When cadmium zinc oxide (CdZnO2) (P3m1) is calculated with DFT-PBEsol, the E_form is -1.20 eV atom⁻¹.

When InBNSb (Pmm2) is calculated with vdW-DF-C09, the E_form is 0.17 eV atom⁻¹.

When platinum silicide (Pt3Si7) (Im-3m) is calculated with DFT-PBE, the E_form is -0.16 eV atom⁻¹.

When indium gallium nitride (In2GaN3) (Cm) is calculated with MACE-MPA-0 (machine-learned potential), the E_form is -0.11 eV atom⁻¹.

We ran r2SCAN+rVV10 on FeNiO2 (P4/mmm) (remark: doubtful: it includes the strain energy of another functional's geometry) and found that its E_form is -1.20 eV atom⁻¹.

We ran SevenNet-l3i5 (machine-learned potential) on AgZrS2 (R3m) and found that its E_form is -0.93 eV atom⁻¹.

We ran PBE+D3(BJ) on Pt3Sn2S2Se8 (P-3m1) and found that its E_form is -0.39 eV atom⁻¹.

We ran DFT-PBE on Cd3S2Se (I-4m2) and found that its E_form is -0.64 eV atom⁻¹.

When rutile tungsten(IV) oxide is calculated with LAK, the E_form is -2.07 eV atom⁻¹. In the lab, WO2 (P21/c) shows a formation enthalpy of -563 kJ/mol (298 K).

When cadmium magnesium sulfide (CdMg3S4) (Amm2) is calculated with SevenNet-0 (machine-learned potential), the E_form is -1.19 eV atom⁻¹.

We ran DFT (LDA) on tungsten niobium vanadium oxide (WNb2VO8) (Pm) (remark: doubtful: it includes the strain energy of another functional's geometry) and found that its E_form is -2.79 eV atom⁻¹.

We ran SCAN on Hf3Ca3Ge2C2 (P-4m2) (remark: doubtful: it includes the strain energy of another functional's geometry) and found that its E_form is -0.30 eV atom⁻¹.